DFT results

At the transition-state theory on HSE06-D3(BJ)//r2SCAN+rVV10 level, the reaction O-[C6H12BO2]* + MoCl5 → O-MoCl4* + [C6H12BO2]Cl at a full inhibitor layer of pinacolborane (bound by HBpin + H* → BC6H12O2* + H2; 2.8 per nm²), less one molecule per cell, on amorphous SiO2 with 4.1 OH per 100 Å² of surface (supercell area 1.45 nm², p_gas = 10 Pa) (remark: not checked against measurements; one patch of a glass that a learned potential made; the slab has a lower form; with estimated vibrations) shows a log10 of the net rate per site in s⁻¹, ignoring competing reactions (250 °C) of -11.9, a log10 of the net rate per site in s⁻¹, ignoring competing reactions (400 °C) of -9.4 and a log10 of the net rate per site in s⁻¹, ignoring competing reactions (550 °C) of -7.8.